According to r2SCAN+rVV10//rev-vdW-DF2, C2H5* dissociation into CH3* and CH2* on Ru(0001) (remark: not checked against measurements) has a reaction energy (each species adsorbed separately) of -0.47 eV.
At the optB88-vdW//rev-vdW-DF2 level, SiH3CH3* dissociation into CH3* and SiH3* on Mo(110) (remark: not checked against measurements) shows a reaction energy (each species adsorbed separately) of -0.48 eV.